DFT results

## (Ga, P) co-doped anatase TiO2 (1 Ga_Ti + 1 P_Ti in 8 f.u.), lowest arrangement found, stress-free, space group P1, the ideal anatase cell's axes a ≤ b
PBEsol on r2SCAN+rVV10 geometries results
remark: not checked against measurements
average a-axis dynamical effective charge of phosphorus: 3.61 e
bb component of the Born effective charge tensor averaged over P sites: 3.91 e
avg. P Born effective charge (BEC, cc component): 4.83 e
average a-axis dynamical effective charge of oxygen: -2.91 e
bb component of the Born effective charge tensor averaged over O sites: -2.67 e
avg. O Born effective charge (BEC, cc component): -2.27 e

## TiO2:Y,P (rutile, 1 Y_Ti + 1 P_Ti in 8 f.u.), lowest arrangement found, stress-free, space group P1, the ideal rutile cell's axes a ≤ b
PBEsol on r2SCAN+rVV10 geometries results
remark: not checked against measurements
average a-axis dynamical effective charge of phosphorus: 3.99 e
bb component of the Born effective charge tensor averaged over P sites: 3.91 e
avg. P Born effective charge (BEC, cc component): 4.45 e
average a-axis dynamical effective charge of oxygen: -2.46 e
bb component of the Born effective charge tensor averaged over O sites: -2.59 e
avg. O Born effective charge (BEC, cc component): -2.99 e

## anatase TiO2 with 1 In for Ti and 1 P for Ti in 8 formula units, lowest arrangement found, stress-free, space group Cm, the ideal anatase cell's axes a ≤ b
PBEsol on r2SCAN+rVV10 geometries results
remark: not checked against measurements
average a-axis dynamical effective charge of phosphorus: 3.85 e
bb component of the Born effective charge tensor averaged over P sites: 5.30 e
avg. P Born effective charge (BEC, cc component): 4.65 e
average a-axis dynamical effective charge of oxygen: -3.01 e
bb component of the Born effective charge tensor averaged over O sites: -2.75 e
avg. O Born effective charge (BEC, cc component): -2.35 e